Computed values

freestanding (110)-oriented rutile TiO2 (P42/mnm) film 4 cation layers thick, 2×1 cell, with 2 HF taken up on each face per 38 Å² cell / one-shot HSE06 on r2SCAN+rVV10 orbitals and geometries (remark: not checked against measurements; sensitive to the arrangement of H; one-shot gaps come out too wide in this compound; the k-mesh can miss a band edge) / electron affinity averaged over both surfaces 4.07 eV / theoretical bandgap energy (counting any surface states) 3.99 eV
cubic boron arsenide, Cr atom occupying a B lattice site, charge +1, 2 unpaired electrons, no free-carrier scattering, 1e20 defects/cm³ / r2SCAN + T-matrix and Boltzmann transport (remark: this method missed its lab check on dopants that give free carriers; leaves out scattering by the defect's spin or reorientation) / average defect scattering rate of 1.5 THz phonons from mass contrast alone 0.074 ns⁻¹ / average defect scattering rate of 2 THz phonons from mass contrast alone 0.26 ns⁻¹ / average defect scattering rate of 3 THz phonons from mass contrast alone 1.9 ns⁻¹ / average defect scattering rate of 4 THz phonons from mass contrast alone 13 ns⁻¹ / average defect scattering rate of 6 THz phonons from mass contrast alone 14 ns⁻¹ / average defect scattering rate of 8 THz phonons from mass contrast alone 5.9 ns⁻¹
non-crystalline In–Ga–Zn oxide with [In]:[Ga]:[Zn] = 4:2:3, O atom (bonded to 3 In at 2.05 to 2.11 Å), defect-free, quenched sample 2 / r2SCAN with semicore states (remark: such values missed their lab check; a learned potential made the glass) / oxygen-17 quadrupolar coupling C_Q 5.76 MHz
lone iridium adatom at a B step on Ir(111) whose edge has titanium in every second site / transition-state theory on r2SCAN+rVV10 (remark: this method missed its lab check on barriers; the adatom is metastable, as it's lower once it enters or rearranges the surface; the added element's arrangement is assumed) / adatom jump rate per path on the terrace at 25 °C 750000 s⁻¹ / adatom jump rate per path on the terrace at 100 °C 1.5e+07 s⁻¹ / adatom jump rate per path on the terrace at 250 °C 4.9e+08 s⁻¹ / adatom jump rate per path on the terrace at 400 °C 3.3e+09 s⁻¹
gaseous Al(C2H5)2(dmap), 10 Pa in 100 Pa of N2, dmap: 1-dimethylamino-2-propoxide / unimolecular rate theory on ωB97M(2)//PBE0-D3(BJ) (remark: the same calculation in ωB97M-V missed its lab check on main-group rates) / log10 of the total first-order rate constant for one-step unimolecular decomposition, in s⁻¹, at 100 °C -16.8 / log10 of the total first-order rate constant for one-step unimolecular decomposition, in s⁻¹, at 200 °C -10.5 / log10 of the total first-order rate constant for one-step unimolecular decomposition, in s⁻¹, at 300 °C -6.4 / log10 of the total first-order rate constant for one-step unimolecular decomposition, in s⁻¹, at 400 °C -3.5 / T(k_tot = 0.01 s⁻¹) for one-step unimolecular decomposition 465 °C
Zr(NMe2)4 adsorbed on bare W(110), coverage 0.88 per nm², intact / vdW-DF2 (remark: at best metastable, as a reacted form is lower in r2SCAN+rVV10) / shortest N(adsorbate)-W(surface) bond length 2.42 Å
clean Si(001)-(2×1) with rebonded SB steps, reaction AsH3(g) → AsH2* + H* (dissociative adsorption) at two neighbouring rebonded atoms at a step's foot (bare Si and bare Si), 4.73 nm² cell / rev-vdW-DF2//r2SCAN+rVV10 (remark: r2SCAN+rVV10 missed its lab check on barriers; the steps were kept buckled, though a level form with spins is lower in some methods) / Ea (relative to the adsorbed state) 0.18 eV / relative energy of the transition state (zero = separated reactants) -0.30 eV
Au adatom on a free-standing 1H-NbS2 monolayer containing a single top-layer S vacancy, where it lands from above / rev-vdW-DF2 (remark: the same calculation in r2SCAN+rVV10 missed its lab check) / height above the mid-plane of the sheet 1.77 Å